Crystal & Case & Theory & Remark & Result \\
\hline
bulkward diffusion of H at Co(0001) (ferromagnetic) & weakest-bound H adatom, 10.5/nm² coverage (5 per cell), rest still adsorbed on the surface, transfer from the most stable surface site to the most stable site at most 2.15 Å deep, no tunneling correction & r²SCAN+rVV10 + harmonic transition-state theory on rescaled rev-vdW-DF2 geometries and vibrations & not checked against measurements & log₁₀(k/s⁻¹) at 200 °C 3.7; log₁₀(k/s⁻¹) at 300 °C 5.3; log₁₀(k/s⁻¹) at 400 °C 6.5 \\
zircon-type HfSiO$_{4}$ & Ru at an interstitial site, at the energy minimum of the migration path & HSE06 hybrid DFT & not checked against measurements & relaxation volume in charge state +2 with the Fermi level at the valence band maximum 9.5 Å3; relaxation volume for q = +2, E$_{F}$ at the CBM 17.4 Å3 \\
amorphous In-Ga-Zn oxide (In:Ga:Zn = 2:1:2) & In atom (bonded to 6 O; 2.95 Å from the defect) at interstitial H (charge -1; as a hydroxyl; nearest metals Zn at 2.4 Å, Zn at 2.5 Å, In at 2.7 Å, In at 2.9 Å and In at 3.0 Å) & HSE06 on r²SCAN geometries & such values missed their lab check, which had only other elements; a learned potential made the glass; it may ionize in a larger cell; metals trap two of the electrons, and in HSE06 such forms are almost never as stable as charge +1; includes a lasting rearrangement of the glass & ¹¹⁵In nuclear quadrupole coupling constant (C_Q) 236 MHz \\
the third intermediate in the aqueous cleavage of the Si-O bond of SiF3-OSiH3 (a cluster model of SiO2) by acetic acid & 3 further explicit waters, etchant at 1 mol/L, associative path; at this point: adduct & B3LYP-D4/C-PCM & - & Si-O bond distance (bond to the leaving group) 1.895 Å \\